r2SCAN with independent particles and HSE06's gap, at 589 nm gives Nb3TiHf2O9N3 in #4 (gap: HSE06, wavelength: 589, thickness: 500) a n at 589 nm (for ħω < direct Eg) of 2.62 and a double refraction at 589 nm (if that is longer than the direct-gap wavelength) of 0.148.
r2SCAN with independent particles and G0W0's gap, at 589 nm gives Mg5Ca3LiP5S in #156 (gap: G0W0, wavelength: 589, thickness: 500) a n at 589 nm (for ħω < direct Eg) of 2.57 and a double refraction at 589 nm (if that is longer than the direct-gap wavelength) of 0.034.
r2SCAN+rVV10 with independent particles and HSE06's gap, at 589 nm gives dioxovanadium(V) chloride in #62 (gap: HSE06, wavelength: 589, thickness: 500) a n at 589 nm (for ħω < direct Eg) of 2.31 and a double refraction at 589 nm (if that is longer than the direct-gap wavelength) of 0.251.
r2SCAN with independent particles and HSE06's gap, at 589 nm gives Sn4Ti9O26 in #12 (gap: HSE06, wavelength: 589, thickness: 500) a n at 589 nm (for ħω < direct Eg) of 2.22 and a double refraction at 589 nm (if that is longer than the direct-gap wavelength) of 0.297.
r2SCAN with independent particles and G0W0's gap, at 589 nm predicts that LiLuMg12Se13S in P3m1 (gap: G0W0, wavelength: 589, thickness: 500) has a n at 589 nm (for ħω < direct Eg) of 2.38 and a double refraction at 589 nm (if that is longer than the direct-gap wavelength) of 0.020.